Calculated properties

Within CHGNet 0.3.0 (machine-learned potential), Sr3MoO6 [C2/m] is found to have a volume of 15.3 Å³/atom.
YCoIn5 [P4/mmm] was studied in r²SCAN, where its volume equals 22.0 Å³/atom.